DFT results

## HfZrNb2O8 (I-42m, no. 121)
WC results
remark: doubtful: it includes the strain energy of another functional's geometry
E_mix (ref. HfNbO4 and ZrNbO4, both P-4m2): -0.019 meV per atom